First-principles data

Au1 Ba1 Ge2 In1 in I-4m2 / SCAN+rVV10 / electronic DOS in a window of about ±0.2 eV centered on the Fermi energy: 0.228 states/eV per atom
Nb1 O4 Ti1 in Cmmm / r²SCAN / electronic DOS in a window of about ±0.2 eV centered on the Fermi energy: 0.574 states/eV per atom
LaCuRhGe2 in I-4m2 / optB88-vdW / electronic DOS in a window of about ±0.2 eV centered on the Fermi energy: 0.712 states/eV per atom
Al1 Mo3 Ta1 W3 in R3 / LDA / electronic DOS in a window of about ±0.2 eV centered on the Fermi energy: 0.775 states/eV per atom
C1 S2 Y4 in Cmmm / MS-B86bl / electronic DOS in a window of about ±0.2 eV centered on the Fermi energy: 0.455 states/eV per atom
Mo1 O6 Rb1 Se1 in P312, fixed RbMoTeO6 cell / r²SCAN-L (remark: doubtful: a missing or small moment may come from starting with too little spin, or none) / electronic DOS in a window of about ±0.2 eV centered on the Fermi energy: 0.191 states/eV per atom
Ag1 Mg2 Y3 in P4/mmm, fixed Mg2Sc3Ag cell / r²SCAN+D3(BJ)-ATM / electronic DOS in a window of about ±0.2 eV centered on the Fermi energy: 0.710 states/eV per atom
Bi2 Sb1 Y3 in P-3m1 / LDA / electronic DOS in a window of about ±0.2 eV centered on the Fermi energy: 0.154 states/eV per atom
Ag5 Sn1 in P-62m, -1% isotropic strain within the (0001) plane / r²SCAN+D3(BJ) / electronic DOS in a window of about ±0.2 eV centered on the Fermi energy: 0.294 states/eV per atom / total energy per atom referenced to zero strain: 2.141 meV per atom / average in-plane stress (σ_xx + σ_yy)/2 (tensile > 0): -2.051 GPa
Au1 In2 La3 in P4/mmm / r²SCAN / electronic DOS in a window of about ±0.2 eV centered on the Fermi energy: 0.834 states/eV per atom / unscreened plasma energy averaged over polarisation directions: 3.825 eV / Drude ħω_p (ab-plane component): 3.691 eV / ħω_p,c: 4.080 eV / (ρλ)_avg over directions: 16.91 10⁻¹⁶ Ω m² / product of resistivity and electron mean free path in the ab plane: 18.92 10⁻¹⁶ Ω m²
Mg4PdAl in I422 / SCAN / electronic DOS in a window of about ±0.2 eV centered on the Fermi energy: 0.304 states/eV per atom
Pt1 Ta1 Ti1 W1 in P4mm / r²SCAN / electronic DOS in a window of about ±0.2 eV centered on the Fermi energy: 0.622 states/eV per atom / mean Fermi speed: 3.951 10⁵ m/s / unscreened plasma energy averaged over polarisation directions: 4.430 eV / Drude ħω_p (ab-plane component): 4.663 eV / ħω_p,c: 3.922 eV / (ρλ)_avg over directions: 12.46 10⁻¹⁶ Ω m²
Rh2 Zr1 in Fd-3m / PBEsol / electronic DOS in a window of about ±0.2 eV centered on the Fermi energy: 1.030 states/eV per atom / isotropic shear modulus μ (Hill approximation): 102.9 GPa / aggregate Young's modulus Y (VRH): 267.7 GPa / elastic stiffness coefficient c11: 328.5 GPa / elastic stiffness coefficient c12: 171.9 GPa / elastic stiffness coefficient c44: 123.6 GPa
Ce1 Fe2 Si2 in I4/mmm / r²SCAN / electronic DOS in a window of about ±0.2 eV centered on the Fermi energy: 1.002 states/eV per atom
Al5 Ta1 Ti1 Zr1 in P4/mmm / r²SCAN / electronic DOS in a window of about ±0.2 eV centered on the Fermi energy: 0.383 states/eV per atom
As1 In2 N1 in P-4m2, (001) in-plane biaxial strain of -2.4%, no out-of-plane cell relaxation / v2-sregTM / electronic DOS in a window of about ±0.2 eV centered on the Fermi energy: 0.194 states/eV per atom / mean Fermi speed: 2.975 10⁵ m/s
C2 Hf4 In1 P1 in P-6m2 / r²SCAN / electronic DOS in a window of about ±0.2 eV centered on the Fermi energy: 0.344 states/eV per atom
Ga1 Mg2 in P-62m / vdW-DF2 / electronic DOS in a window of about ±0.2 eV centered on the Fermi energy: 0.367 states/eV per atom
Ca1 Mg2 Pd3 in P4/mmm, fixed CaMg2Ag3 cell / PBEsol / electronic DOS in a window of about ±0.2 eV centered on the Fermi energy: 0.412 states/eV per atom
Ta4 V1 in R-3m / BLYP / electronic DOS in a window of about ±0.2 eV centered on the Fermi energy: 1.468 states/eV per atom
NiCuAl in Cmcm / vdW-DF3-opt1 / electronic DOS in a window of about ±0.2 eV centered on the Fermi energy: 0.287 states/eV per atom
RuCuZnSn in F-43m / HSEsol / electronic DOS in a window of about ±0.2 eV centered on the Fermi energy: 0.405 states/eV per atom / mean Fermi speed: 7.596 10⁵ m/s
HfTiNbGa in P4mm / WC / electronic DOS in a window of about ±0.2 eV centered on the Fermi energy: 1.020 states/eV per atom / mean Fermi speed: 3.373 10⁵ m/s
Au1 Hf1 Pt2 in P4/mmm, fixed HfPt2Ni cell / optB88-vdW / electronic DOS in a window of about ±0.2 eV centered on the Fermi energy: 1.069 states/eV per atom / mean Fermi speed: 2.134 10⁵ m/s
Hf2ZrAl6 in P6/mmm / WC / electronic DOS in a window of about ±0.2 eV centered on the Fermi energy: 0.460 states/eV per atom
Cu1 In4 Ir1 Sr2 in Amm2 / vdW-DF2 / electronic DOS in a window of about ±0.2 eV centered on the Fermi energy: 0.621 states/eV per atom
Ni1 Pd4 in Immm, fixed Rh4Ni cell / mBEEF / electronic DOS in a window of about ±0.2 eV centered on the Fermi energy: 0.950 states/eV per atom / spin polarisation near the Fermi level: -52.31 % / highest spin moment of any atom: 1.158 μB
Ge1 Ir1 Zr1 in P-6m2 / rSCAN / electronic DOS in a window of about ±0.2 eV centered on the Fermi energy: 0.691 states/eV per atom / mean Fermi speed: 3.969 10⁵ m/s
Hf1 Ir7 in Fm-3m / r²SCAN / electronic DOS in a window of about ±0.2 eV centered on the Fermi energy: 0.686 states/eV per atom
Ag1 Ca1 Cu1 La1 in F-43m / LDA / electronic DOS in a window of about ±0.2 eV centered on the Fermi energy: 0.694 states/eV per atom / mean Fermi speed: 4.377 10⁵ m/s
Mg1 O1 Sc3 in Pm-3m, under +3% shear between [110] and [001] / HSE12 / electronic DOS in a window of about ±0.2 eV centered on the Fermi energy: 0.398 states/eV per atom / total energy per atom referenced to zero strain: 4.425 meV per atom / shear stress τ: 2.627 GPa
face-centered cubic Pt, (111) in-plane biaxial strain of +2.25%, no out-of-plane cell relaxation / PBEsol (remark: doubtful: the average over energy may be far from the value at the Fermi level itself, and can even change the other way) / electronic DOS in a window of about ±0.2 eV centered on the Fermi energy: 1.884 states/eV per atom